Calculated properties

At the DD-PBE0 on HSE06 geometries level, La on Zr's site next to interstitial H in ZrSiO4 [I41/amd] (charge -1, spin 1/2, about C1 symmetry) (remark: this charge is never the stable one) shows an integrated spin density summed over all H sites of 0.02 electrons, an integrated spin density summed over all La sites of 0.00 electrons, an integrated spin density summed over all O sites of 0.21 electrons, an integrated spin density summed over all Si sites of 0.02 electrons and an integrated spin density summed over all Zr sites of 0.75 electrons.
At the DD-PBE0 on HSE06 geometries level, the H–La complex (H_i–La_Hf) in ordered Hf0.5Zr0.5O2 [Pc, No. 7] (ferroelectric orthorhombic phase with alternating (001) planes of Hf and Zr, q = -1, S = 1/2, near-C1 symmetry) (remark: this charge is never the stable one) shows an integrated spin density summed over all H sites of 0.24 electrons, an integrated spin density summed over all Hf sites of 0.06 electrons, an integrated spin density summed over all La sites of 0.04 electrons, an integrated spin density summed over all O sites of 0.27 electrons and an integrated spin density summed over all Zr sites of 0.39 electrons.
According to r²SCAN on HSE06 geometries, Ti on Hf's site next to interstitial H in HfO2 [Pca21] (charge 0, spin 1/2, about C1 symmetry) (remark: the electron may be partly the host's own) has an integrated spin density summed over all H sites of 0.01 electrons, an integrated spin density summed over all Hf sites of 0.02 electrons, an integrated spin density summed over all O sites of 0.07 electrons and an integrated spin density summed over all Ti sites of 0.89 electrons.
According to HSE06 hybrid DFT, interstitial H next to interstitial O in cubic Y2O3 [Ia-3] (charge 0, spin 1/2, about C1 symmetry) (remark: this charge is never the stable one) has an integrated spin density summed over all H sites of 0.00 electrons, an integrated spin density summed over all O sites of 1.01 electrons and an integrated spin density summed over all Y sites of -0.01 electrons.